DFT results

At the r2SCAN level, the sodium calcium chloride Na2CaCl4 [C2/m] shows a density of 2.100 g/cm3, a ⟨dNN⟩ of 2.708 angstrom, an a-axis lattice constant of 14.18 angstrom, a b-axis lattice constant of 4.051 angstrom, a length of lattice vector c of 6.979 angstrom and a β angle of the conventional unit cell of 116.0 deg.